YLuAu6 in Pmm2 was studied in DFT-HSE06, where its compression modulus equals 113 GPa.